DFT results

Task: estimate the DFT (PBEsol) result for rhombohedral Hf₃TaC₄ (R-3m) (remark: doubtful: it includes the strain energy of another functional's geometry).
Answer: E_form -1.0 eV atom⁻¹

Task: estimate the PW91 result for β-divanadium nitride (remark: doubtful: it includes the strain energy of another functional's geometry).
Answer: E_form -1.0 eV atom⁻¹
As measured, it has a formation enthalpy of -264.5 kJ/mol (298 K).

Task: estimate the DFT (PBEsol) result for a 2D sheet of GeBiSbSe₄.
Answer: E_form -0.3 eV atom⁻¹

Task: estimate the DFT (PBEsol) result for monoclinic ordered Zr₀.₅Ti₀.₅Si₀.₅Ge₀.₅ (Pm).
Answer: E_form -0.6 eV atom⁻¹

Q: What does r2SCAN meta-GGA give for a sheet of Zr3SnS8?
A: The E_form is -1.4 eV atom⁻¹.

Q: What does DFT-LDA give for trigonal HfMo₂ReS₈ (P3m1) (remark: doubtful: it includes the strain energy of another functional's geometry)?
A: The E_form is -1.0 eV atom⁻¹.

Task: estimate the r2SCAN meta-GGA result for wurtzite AlAs (P63mc).
Answer: E_form -0.6 eV atom⁻¹
Measurements on AlAs (F-43m) find a formation enthalpy of -29 kcal/mol, or -0.629 eV/atom.

Task: estimate the rVV10 result for CdGeSe2 (P4mm).
Answer: E_form -0.1 eV atom⁻¹

Task: estimate the r2SCAN meta-GGA result for monoclinic CaTiPd₄P₄ (C2/m).
Answer: E_form -0.7 eV atom⁻¹

Q: What does DFT (PBE) give for PtNi5Al2 (R-3m)?
A: The E_form is -0.4 eV atom⁻¹.

Q: What does revTPSS give for In2AlN2As (P3m1) (remark: doubtful: it includes the strain energy of another functional's geometry)?
A: The E_form is -0.2 eV atom⁻¹.

Task: estimate the DFT (PBE) result for orthorhombic MoCoCu₂ (Amm2).
Answer: E_form 0.2 eV atom⁻¹

Task: estimate the SevenNet-0 (machine-learned potential) result for trigonal PtZnGe₂ (P-3m1).
Answer: E_form -0.2 eV atom⁻¹

Task: estimate the DFT (PBE) result for Ge8S3Se4Te (Pm) (remark: doubtful: it includes the strain energy of another functional's geometry).
Answer: E_form -0.2 eV atom⁻¹

Task: estimate the DFT (PBEsol) result for tetragonal Pb₃Ti₂SnO₉ (P4/mmm).
Answer: E_form -2.1 eV atom⁻¹

Task: estimate the DFT (PBE) result for monoclinic AlGa₂N₃ (Cm) (remark: doubtful: it includes the strain energy of another functional's geometry).
Answer: E_form -0.8 eV atom⁻¹